Calculated properties

crystal  symmetry  method  result
intermetallic LaMg$_{4}$Pd$_{2}$  P4$_{2}$/mnm  DFT-r2SCAN  real permittivity ε′ at 633 nm -8.5; ε$_{2}$ at 633 nm 16
CaMg3Ga2  Immm  DFT-r2SCAN  mean Bader effective charge Q$_{B}$ of Ca 1.31 e; mean Bader effective charge Q$_{B}$ of Mg 1.34 e; mean Bader effective charge Q$_{B}$ of Ga -2.66 e
potassium rhenium oxide K$_{3}$ReO$_{4}$  I$\bar{4}$2m  DFT-HSE06  calculated direct gap E$_{g}$^dir 3.47 eV; calculated band gap with SOC 3.40 eV; calculated min. direct gap (incl. SOC) 3.47 eV
intermetallic LaCuAu$_{2}$  C2/c  DFT-r2SCAN  DOS at E$_{F}$ 0.57 per eV per atom